Simulation summary

crystal; system; functional; average internal cell parameter u, in units of c
wurtzite Al0.75Sc0.25N with Be on 2.08% of the cation sites and O on 2.08% of the anion sites; stress-free, one quasi-random Al35Sc12BeN47O cell; r2SCAN+rVV10; 0.3905